DFT results

formula; space group; system; theory; remark; result
α-aluminum(III) oxide; -; Ca(Al)–Si(Al) pair, charge 0, atom: Ca with 6 O at 2.07 to 2.33 Å, part of the defect; HSE06 ΔSCF on r2SCAN geometries; such values missed their lab check, which had only other elements; Ca 2p core-level shift with respect to Ca_Al in the -1 charge state 0.55 eV
monoclinic ZrO2; P21/c; Ca on Zr's site next to a vacancy of O, charge 0, on the O site with 3 Zr at 2.05 to 2.16 Å, atom: Ca with 6 O at 2.20 to 2.34 Å, part of the defect; HSE06 ΔSCF on r2SCAN geometries; such values missed their lab check, which had only other elements; Ca 2p core-level shift with respect to Ca_Zr in the -2 charge state 0.95 eV